Calculated properties

Q: What does DFT (PBEsol) give for a 2D slab of Ge2PBr (-2% equibiaxial in-plane strain)?
A: The average nearest-neighbor distance is 2.472 Å, the height difference Δz between the highest and lowest atoms is 8.586 Å, the shortest Br nearest-neighbour distance is 2.653 Å and the maximum distance from Br to its first-shell neighbors is 2.653 Å.

Q: What does hybrid DFT (HSE06) give for Zn2CdSeTe2 (Cm)?
A: The calculated band-gap energy is 1.66 eV.

Q: What does DFT (r2SCAN) give for Sn2GeTe3 (P-3m1) (biaxial ε∥ = -1%, (11-20) plane)?
A: The average in-plane normal stress (+ tensile, − compressive) is -1.062 GPa.

Q: What does DFT (r2SCAN) give for lanthanum yttriate (LaYO3) (C2/m) (biaxial ε∥ = -1%, (001) plane)?
A: The harmonic mean of the directional hole effective masses is 1.937 mₑ, the E(ε) − E(0) is 2.817 meV atom⁻¹ and the average in-plane normal stress (+ tensile, − compressive) is -2.757 GPa.